First-principles data

Task: estimate the DFT (r2SCAN) result for a neutral N vacancy (next to 1 Nb, 4 Ta and 1 Ti) in TiTa2Nb2N5 in I4/mmm (50-atom cell).
Answer: density of states within about 0.4 eV of the Fermi energy 0.380 states/eV per atom

Task: estimate the vdW-DF-cx result for Ti3Co2NiGe3 in Amm2, No. 38.
Answer: density of states within about 0.4 eV of the Fermi energy 0.839 states/eV per atom and maximum site-projected spin moment 0.010 μ_B

Task: estimate the DFT-PBE result for Pb_Cd in D019 Mg0.25Cd0.75 (1/18 substitution) (remark: doubtful).
Answer: density of states within about 0.4 eV of the Fermi energy 0.324 states/eV per atom

Q: What does DFT (LDA) give for neutral C_i in FeB-type TiSi (simulation box of 32 atoms)?
A: The density of states within about 0.4 eV of the Fermi energy is 0.454 states/eV per atom.

Q: What does DFT-PBE give for SnGe5 in Imm2 (under +1.6% of biaxial strain in the (100) plane ({110} on the underlying cubic axes))?
A: The density of states within about 0.4 eV of the Fermi energy is 0.068 states/eV per atom.

Task: estimate the DFT-PBE result for Sb_Ge (10-fold site) in α-MoGe2 (12.5% Sb doping).
Answer: density of states within about 0.4 eV of the Fermi energy 0.223 states/eV per atom

Q: What does LAK give for Ga_Sn in Zr2CSn MAX phase in P63/mmc, No. 194 (12.5% Ga doping)?
A: The density of states within about 0.4 eV of the Fermi energy is 0.347 states/eV per atom.

Q: What does DFT-PBE give for CuAl in Pm-3m, No. 221?
A: The density of states within about 0.4 eV of the Fermi energy is 0.322 states/eV per atom.

Q: What does DFT-PBE give for Sb substituting for Se in FeSe in P4/nmm (12.5% Sb) (remark: doubtful)?
A: The density of states within about 0.4 eV of the Fermi energy is 0.923 states/eV per atom.

Q: What does DFT (LDA) give for a neutral Co vacancy in CoNiSi4 in P4/mmm (24-atom cell)?
A: The density of states within about 0.4 eV of the Fermi energy is 0.239 states/eV per atom.

Task: estimate the DFT-PBE result for a neutral Nb vacancy in VNbC2 in R-3m (28-atom cell).
Answer: density of states within about 0.4 eV of the Fermi energy 0.401 states/eV per atom

Task: estimate the DFT (r2SCAN) result for InVO3 in R32, No. 155.
Answer: density of states within about 0.4 eV of the Fermi energy 0.196 states/eV per atom, spin polarization around the Fermi energy 99.30 % and maximum site-projected spin moment 1.557 μ_B

Q: What does DFT-PBE give for CGeSi6 in P3m1, No. 156?
A: The density of states within about 0.4 eV of the Fermi energy is 0.106 states/eV per atom.

Q: What does DFT (r2SCAN) give for TiTaAl6 in P4/mmm, No. 123?
A: The density of states within about 0.4 eV of the Fermi energy is 0.290 states/eV per atom.

Q: What does r2SCAN+SOC give for ThWB4 in Cmmm, No. 65?
A: The density of states within about 0.4 eV of the Fermi energy is 0.300 states/eV per atom.

Q: What does optB86b-vdW give for neutral Vac_Zn in PtAgCuZn in Pmm2, No. 25 (simulation box of 32 atoms)?
A: The density of states within about 0.4 eV of the Fermi energy is 0.348 states/eV per atom.

Q: What does AM05 give for Sc2ZnAl in Fm-3m, No. 225?
A: The density of states within about 0.4 eV of the Fermi energy is 0.621 states/eV per atom.

Task: estimate the DFT-PBE result for α-Ti in P63/mmc (under +1.6% of biaxial strain in the (0001) plane).
Answer: density of states within about 0.4 eV of the Fermi energy 1.225 states/eV per atom

Task: estimate the DFT-PBE result for neutral Sn_i in CaZrIn3Sn3 in P4mm, No. 99 (simulation box of 32 atoms).
Answer: density of states within about 0.4 eV of the Fermi energy 0.523 states/eV per atom

Task: estimate the DFT-PBE result for ordered CdSe0.5S0.5 in P4/mmm, No. 123 (remark: doubtful).
Answer: density of states within about 0.4 eV of the Fermi energy 0.117 states/eV per atom

Task: estimate the PBEsol+D3(BJ) result for neutral Vac_Ag in silver subfluoride (Ag2F) (simulation box of 27 atoms).
Answer: density of states within about 0.4 eV of the Fermi energy 0.117 states/eV per atom

Q: What does DFT (r2SCAN) give for Pb_Na in NaPd3O4 in Pm-3n, No. 223 (1/4 substitution)?
A: The density of states within about 0.4 eV of the Fermi energy is 0.322 states/eV per atom.

Task: estimate the DFT (LDA) result for Co3Al2Fe in P-3m1, No. 164.
Answer: density of states within about 0.4 eV of the Fermi energy 0.485 states/eV per atom, spin polarization around the Fermi energy 5.31 % and maximum site-projected spin moment 2.847 μ_B

Task: estimate the DFT (LDA) result for a neutral Hf vacancy in rock-salt HfN in Fm-3m (32-atom cell).
Answer: density of states within about 0.4 eV of the Fermi energy 0.290 states/eV per atom

Q: What does DFT (r2SCAN) give for Sn2Si4C5Ge in Cm, No. 8?
A: The density of states within about 0.4 eV of the Fermi energy is 0.051 states/eV per atom.

Task: estimate the DFT-PBEsol result for neutral Vac_N (next to 2 Nb and 4 Ta) in TaNb2N3 in Amm2, No. 38 (simulation box of 30 atoms).
Answer: density of states within about 0.4 eV of the Fermi energy 0.220 states/eV per atom

Task: estimate the r2SCAN+rVV10 result for a neutral Mo-on-Ta antisite in TaMoS3Se in P3m1 (24-atom cell).
Answer: density of states within about 0.4 eV of the Fermi energy 0.279 states/eV per atom

Task: estimate the DFT-PBE result for Ge_Si in Ta6AlSiC4 in P-6m2, No. 187 (1/4 substitution).
Answer: density of states within about 0.4 eV of the Fermi energy 0.334 states/eV per atom

Q: What does PBE+D3(BJ) give for ReW3S6Se2 in P3m1 (remark: doubtful: the average over energy may be far from the value at the Fermi level itself, and can even change the other way)?
A: The density of states within about 0.4 eV of the Fermi energy is 0.241 states/eV per atom.

Q: What does DFT-PBEsol give for Bi_Sn in rock-salt SnP in Fm-3m, No. 225 (1/16 substitution)?
A: The density of states within about 0.4 eV of the Fermi energy is 0.328 states/eV per atom.

Task: estimate the DFT (LDA) result for W_Ti in HfZrTi2Si8 in Cm, No. 8 (1/4 substitution).
Answer: density of states within about 0.4 eV of the Fermi energy 0.373 states/eV per atom

Q: What does DFT (LDA) give for neutral Vac_Ta in TaMoSSe3 in P3m1, No. 156 (simulation box of 24 atoms)?
A: The density of states within about 0.4 eV of the Fermi energy is 0.253 states/eV per atom.